At the r²SCAN level, the Co2 Pt3(101) surface (I4/mmm, No. 139) (outermost layer Co, subsurface Pt) shows an outer atoms move out from slab middle (Co) of -0.27 Å.

At the r²SCAN level, the Al1 B6 Bi1 O18 Sr6(3-2-12) surface (R-3, No. 148) (outermost layer a half-occupied layer of O, subsurface O, a half-occupied layer of O and O) shows an outer atoms move out from slab middle (O) of -0.52 Å.

At the r²SCAN level, the Al2 Ba1 Ge2(101) surface (I4/mmm, No. 139) (outermost layer a half-occupied layer of Ba, subsurface Al) shows an outer atoms move out from slab middle (Ba) of -0.36 Å.

At the r2SCAN+U level, the Mn1 O2 Rb1(010) surface (P-1, No. 2) (outermost layer Rb, subsurface Rb and 3 O) shows an outer atoms move out from slab middle (Rb) of -0.15 Å.

According to r²SCAN, the Ga2 O6 Sr3(001) surface (I4/mmm, No. 139) (outermost layer O, subsurface Sr) has an outer atoms move out from slab middle (O) of 0.00 Å.

At the r²SCAN level, the (001) surface of Ba2ZnB6O12 (P-1) (ending in Zn over O) shows an outer atoms move out from slab middle (Zn) of -0.34 Å.

At the r²SCAN level, the Al1 Ir1 O4(110) surface (Cmmm, No. 65) (outermost layer a half-occupied layer of Al, subsurface O) shows an outer atoms move out from slab middle (Al) of -1.07 Å.

According to r2SCAN+rVV10, the Ag1 P2 Sc1 Se6(0001) surface (P-31c, No. 163) (outermost layer 3 Se, subsurface P) has an outer atoms move out from slab middle (Se) of 0.02 Å.